DFT results

Y4C5 (Pbam), Hf substituting for Y (5-fold site), 1 in 16 / LDA (remark: doubtful: the cells may differ in a second way, such as a distortion that only some of them made, so their differences needn't come from the stated change) / density of states within about 0.4 eV of the Fermi energy 0.318 states/eV per atom
Mg₄Rh₃Ni (R3̄m, No. 166) / rev-vdW-DF2 / density of states within about 0.4 eV of the Fermi energy 0.694 states/eV per atom
Ni₂CuAl₃ (P2₁/m, No. 11), Al_Ni⁰ (site 1 of 2), 24 atoms/cell / r²SCAN / density of states within about 0.4 eV of the Fermi energy 0.238 states/eV per atom
MgCu4Sn-type MgLaNi₄, Mg_Ni⁰, 24 atoms/cell / r²SCAN / density of states within about 0.4 eV of the Fermi energy 0.704 states/eV per atom
Ba2CaReO6 (Fm-3m), Rb substituting for Ba, 1 in 8 / HSE / density of states within about 0.4 eV of the Fermi energy 0.367 states/eV per atom
CuSn₂Sb₃ (Cc, No. 9), In_Sn (site 2 of 2), substitution level 1/12 / r²SCAN+SOC / density of states within about 0.4 eV of the Fermi energy 0.172 states/eV per atom
AlB2-type magnesium diboride (P6/mmm, No. 191), Zr_Mg, with 12.5% zirconium / HSEsol / density of states within about 0.4 eV of the Fermi energy 0.155 states/eV per atom
Nb12Pd3In (Pmmm), neutral Nb vacancy (site 5 of 5), 32-atom cell / r²SCAN / density of states within about 0.4 eV of the Fermi energy 0.977 states/eV per atom
SrMg₇Al₅ (Cm, No. 8), V_Mg⁰ (next to 5 Al, 5 Mg and 2 Sr), 26 atoms/cell / rSCAN / density of states within about 0.4 eV of the Fermi energy 0.387 states/eV per atom
Mg3RhPd2Ga3 (P-62m), neutral Rh-on-Ga antisite, 27-atom cell / HISS / density of states within about 0.4 eV of the Fermi energy 0.318 states/eV per atom
Ba₄Zn₃Ge (Pmm2, No. 25), V_Zn⁰ (site 1 of 3), 32 atoms/cell / HSE / density of states within about 0.4 eV of the Fermi energy 0.775 states/eV per atom
Hf₂TiInC (P2/m, No. 10) / mBEEF / density of states within about 0.4 eV of the Fermi energy 0.647 states/eV per atom